NiPdZnIn (F-43m); r²SCAN; n(In 5s) per atom summed over filled states 1.2; normalized first moment of the occupied In 5s projected density of states about E_F -6.70 eV; n(In 5p) per atom summed over filled states 2.7; normalized first moment of the occupied In 5p projected density of states about E_F -3.75 eV
Ca₃Ga₂Ge₄O₁₄ (C2, #5); r²SCAN; n(Ga 4s) per atom summed over filled states 0.5; mean energy of the filled gallium 4s states measured from the valence band edge -5.38 eV; n(Ga 4p) per atom summed over filled states 0.8; mean energy of the filled gallium 4p states measured from the valence band edge -3.27 eV; n(Ge 4s) per atom summed over filled states 0.6; mean energy of the filled germanium 4s states measured from the valence band edge -6.98 eV